First-principles data

When a defect pair of Al-site Ge and Al-site Zn (Ge_Al–Zn_Al) in wurtzite aluminum nitride (P63mc) (charge -1, spin 1/2, about C1 symmetry, nucleus: Al with 4 N at 1.84 to 1.90 Å, 3.21 Å from the atom with the most spin) is calculated with DD-PBE0 on HSE06 geometries (remark: this charge is never the stable one), the quadrupole coupling constant CQ(²⁷Al) is -4.39 MHz and the net unpaired spin inside the atomic Voronoi polyhedron is 0.015 electrons.